{"compound": "c-Si", "system": "hydrogen interstitial complexed with the carbon interstitial, charge +1, Cs symmetry, local vibrational mode: the 7th highest of 7, mostly of atoms other than the defect's H and C", "method": "r2SCAN", "harmonic isotopic shift Δν relative to ¹²C on ¹³C labeling of the defect's C atom [cm⁻¹]": -1.7}
{"compound": "monoclinic Ga₂O₃", "system": "sulfur atom occupying an oxygen lattice site complexed with a beryllium atom occupying a gallium lattice site, charge +3, at a 6-fold site of Ga and a 4-fold site of O, C1 but nearly Cs symmetry, local vibrational mode: the 2nd highest of 3, an asymmetric O-S-O stretch", "method": "r2SCAN", "remark": "its lab check passed, but had no case like this; the structure may be metastable in r2SCAN", "vibrational isotope shift Δν in the harmonic approximation with the defect's S changed from ³²S to ³⁴S [cm⁻¹]": -8.3, "Δω_harm (¹⁶O → ¹⁸O at an O site 1.58 Å from the defect S) [cm⁻¹]": -21.2}
{"compound": "β-Si3N4", "space_group": "P63/m", "system": "interstitial Si, charge +3, Cs symmetry, local vibrational mode: the highest of 2 found about its light atoms, mostly of atoms other than the defect's Si, in a phonon gap", "method": "r2SCAN", "remark": "its lab check passed, but had no case like this; further local modes may be missing; may lie within the host's longitudinal optical band", "Δω_harm (¹⁴N → ¹⁵N at an N site 1.94 Å from the defect Si) [cm⁻¹]": -11.0}
{"compound": "monoclinic HfO₂", "space_group": "P2₁/c, no. 14", "system": "silicon atom occupying a hafnium lattice site complexed with a silicon atom occupying a hafnium lattice site, charge 0, C1 symmetry, local vibrational mode: the highest of 2, mainly a stretch of O-Si", "method": "r2SCAN", "remark": "its lab check passed, but had no case like this", "Δω_harm (²⁸Si → ³⁰Si, both defect Si atoms) [cm⁻¹]": -4.8, "Δω_harm (¹⁶O → ¹⁸O at an O site 1.65 Å from the defect Si) [cm⁻¹]": -38.9}
{"compound": "4H-SiC", "system": "oxygen interstitial complexed with a gallium atom occupying a silicon lattice site, 4H polytype, charge +1, Cs symmetry, local vibrational mode: the 3rd highest of 3, mainly a stretch of Si-O, in a phonon gap", "method": "r2SCAN", "remark": "its lab check passed, but had no case like this", "harmonic ¹⁶O → ¹⁸O isotope shift for the defect O atom [cm⁻¹]": -11.5, "change in harmonic wavenumber when one silicon-28 atom 1.69 Å from the defect's oxygen is replaced by silicon-30 [cm⁻¹]": -5.5}
{"compound": "wurtzite AlN", "space_group": "P63mc", "system": "Zn on Al's site next to interstitial H, charge 0, C3v symmetry, local vibrational mode: the only one, mainly a stretch of N-H", "method": "r2SCAN", "harmonic frequency shift on replacing the defect's hydrogen with deuterium [cm⁻¹]": -954.8, "H/D wavenumber ratio in the harmonic approximation on deuteration of the defect": 1.376, "Δω_harm (¹⁴N → ¹⁵N at an N site 1.01 Å from the defect H) [cm⁻¹]": -6.2}
{"compound": "bixbyite In2O3", "space_group": "Ia-3", "system": "interstitial O, charge +2, C1 symmetry, local vibrational mode: the 2nd highest of 2, an asymmetric O-O-O stretch", "method": "r2SCAN", "remark": "its lab check passed, but had no case like this", "harmonic ¹⁶O → ¹⁸O isotope shift for the defect O atom [cm⁻¹]": -24.3}
{"compound": "alpha-Al₂O₃", "system": "nitrogen atom occupying an oxygen lattice site complexed with a carbon atom occupying an aluminum lattice site, charge 0, C1 symmetry, local vibrational mode: the 2nd highest of 3", "method": "r2SCAN", "remark": "its lab check passed, but had no case like this", "harmonic ¹⁴N → ¹⁵N isotope shift for the defect N atom [cm⁻¹]": -1.6, "harmonic isotopic shift Δν relative to ¹²C on ¹³C labeling of the defect's C atom [cm⁻¹]": -32.4}
{"compound": "wurtzite ZnO", "space_group": "P63mc", "system": "N on O's site next to interstitial H, charge 0, Cs symmetry, local vibrational mode: the 2nd highest of 3, a bend or wag of H across its bond to N", "method": "r2SCAN", "harmonic frequency shift on replacing the defect's hydrogen with deuterium [cm⁻¹]": -207.1, "H/D wavenumber ratio in the harmonic approximation on deuteration of the defect": 1.341, "harmonic ¹⁴N → ¹⁵N isotope shift for the defect N atom [cm⁻¹]": -0.8}
{"compound": "alpha-quartz SiO₂", "space_group": "P3₂21, no. 154", "system": "carbon atom occupying an oxygen lattice site complexed with an aluminum atom occupying a silicon lattice site, charge +3, C1 symmetry, local vibrational mode: the only one, mainly a stretch of O-C", "method": "r2SCAN", "remark": "its lab check passed, but had no case like this; the structure may be metastable in r2SCAN", "harmonic isotopic shift Δν relative to ¹²C on ¹³C labeling of the defect's C atom [cm⁻¹]": -54.1, "Δω_harm (¹⁶O → ¹⁸O at an O site 1.12 Å from the defect C) [cm⁻¹]": -53.5}
{"compound": "alpha-GaN", "system": "hydrogen interstitial complexed with the hydrogen interstitial, charge 0, C3v symmetry, local vibrational mode: the highest of 3, mainly a stretch of H-H", "method": "r2SCAN", "Δω_harm (H → D at both defect H atoms) [cm⁻¹]": -1296.3, "harmonic H/D frequency ratio with both H atoms of the defect replaced by D": 1.414}
{"compound": "monoclinic ZrO2", "space_group": "P21/c", "system": "vacancy of Zr next to interstitial H, charge -3, C1 symmetry, local vibrational mode: the highest of 2, mainly a stretch of O-H", "method": "r2SCAN", "remark": "the structure may be metastable in r2SCAN; rough, as the stretch pulls hard on its neighbours", "harmonic frequency shift on replacing the defect's hydrogen with deuterium [cm⁻¹]": -908.4, "H/D wavenumber ratio in the harmonic approximation on deuteration of the defect": 1.372, "Δω_harm (¹⁶O → ¹⁸O at an O site 0.98 Å from the defect H) [cm⁻¹]": -11.4}
{"compound": "tungstenite (WS₂)", "space_group": "P6₃/mmc, no. 194", "system": "carbon atom occupying a sulfur lattice site, 2H polytype, at the measured lattice, charge 0, C3v symmetry, local vibrational mode: the highest of 2, 2-fold degenerate", "method": "r2SCAN", "harmonic isotopic shift Δν relative to ¹²C on ¹³C labeling of the defect's C atom [cm⁻¹]": -24.9}
{"compound": "ZnGaInO₄", "space_group": "P2/m, no. 10", "system": "silicon atom occupying a gallium lattice site complexed with a nitrogen atom occupying an oxygen lattice site, Ga and Zn ordered in rows, charge +2, C1 symmetry, local vibrational mode: the highest of 3, shared by the defect's N and Si", "method": "r2SCAN", "remark": "its lab check passed, but had no case like this", "Δω_harm (²⁸Si→³⁰Si at defect Si) [cm⁻¹]": -11.6, "harmonic ¹⁴N → ¹⁵N isotope shift for the defect N atom [cm⁻¹]": -10.1, "Δω_harm (¹⁶O → ¹⁸O at an O site 1.65 Å from the defect Si) [cm⁻¹]": -4.5}
{"compound": "zinc-blende GaP", "system": "hydrogen interstitial, charge -1, C3v symmetry, local vibrational mode: the 2nd highest of 2, a bend or wag of H across its bond to Ga, 2-fold degenerate", "method": "r2SCAN", "harmonic frequency shift on replacing the defect's hydrogen with deuterium [cm⁻¹]": -229.4, "H/D wavenumber ratio in the harmonic approximation on deuteration of the defect": 1.390}
{"compound": "zircon-type HfSiO₄", "system": "hydrogen interstitial complexed with a nitrogen atom occupying an oxygen lattice site, charge +2, C1 symmetry, local vibrational mode: the highest of 4, mainly a stretch of N-H", "method": "r2SCAN", "harmonic frequency shift on replacing the defect's hydrogen with deuterium [cm⁻¹]": -888.0, "H/D wavenumber ratio in the harmonic approximation on deuteration of the defect": 1.371, "harmonic ¹⁴N → ¹⁵N isotope shift for the defect N atom [cm⁻¹]": -6.7}